Simulation summary

| Crystal | Space group | System | Theory | Result |
|---|---|---|---|---|
| CuGaBr<sub>4</sub> | C2/m, #12 | ε = +1% along [010], all other strain components zero | PBE+D3(BJ) | computed electronic band gap 0.3 eV |
| W<sub>4</sub>S<sub>3</sub>Se<sub>5</sub> | P3m1, #156 | - | GFN1-xTB (tight binding) | electron effective mass m* 0.75 m0 |
| WSn<sub>2</sub>NbS<sub>8</sub> | P3m1, #156 | - | PBE+D3(BJ) | density 5.367 g/cm3; mean nearest-neighbor separation 2.517 Å; lattice parameter a 3.400 Å; c-axis length 23.82 Å; average distance from the Nb site to its 6 nearest neighbors 2.489 Å |
| In<sub>2</sub>AlPAs<sub>2</sub> | Imm2, #44 | +1.5% [010]/[001] shear strain | TASK | electron effective mass m* 0.12 m0 |